Crystal & Space group & System & Method & Result \\
\hline
β-K2SO4-type Ba₂SiO₄ & - & - & HSE06 & calculated band-gap energy 6.48 eV \\
Ba₂Ir₃O₉ & I23 & - & r2SCAN & incompressibility 86 GPa \\
K₂MgZnF₆ & P4/mmm & - & r2SCAN+rVV10 & ΔH_f -3.26 eV per atom \\
Be₇Al₈ReSi₈N₂₄ & P1 & - & r2SCAN & incompressibility 218 GPa \\
Hf(CN₂)₂ & Pbcn & Rh_Hf center & the study of a defect (r2SCAN, along one configuration coordinate) & full width at half-maximum (FWHM) of the defect-related PL band at room temperature 0.56 eV; HR factor of the defect 3.5 \\
Ti₅In & Cmmm & - & r2SCAN & atomic volume 18.0 A^3/atom \\
AgMgGaSe₃ & P2₁ & elements: metals & HSE06 & ΔE for the lowest-energy site swap of two unlike atoms 0.32 eV \\
Ta4W & I4/m & - & PBEsol & incompressibility 225 GPa \\
Pt7Sn8MoS8 & P1 & - & r2SCAN & incompressibility 117 GPa \\
Sc5Te6 & C2/m & (10-1) surface & r2SCAN & γ_surf 0.36 J/m^2 \\
Sc2Ru5AlSi2 & P4/mbm & - & r2SCAN & theoretical density 7.63 g/cm³; energy above the convex hull of competing phases -7 meV per atom; cohesive energy per atom 6.00 eV per atom; total density of states (TDOS) at E_F 0.60 per eV per atom \\
MnHfBr₆ & P3̄1c & - & HSE06 & calculated min. direct gap 3.85 eV \\
C15 TaV₂ & - & (2 1 0)-oriented surface & LDA & γ_surf 3.20 J/m^2 \\
Rb₂SiS₃ & C2/m & - & G0W0 with spin-orbit coupling & calculated band-gap energy 5.16 eV \\
Mg3ZnTe4 & P-43m & - & DD-r2SCANH with spin-orbit coupling & calculated band-gap energy 3.08 eV \\
Cu₄MnTe₄ & C2/m & - & r2SCAN & incompressibility 48 GPa \\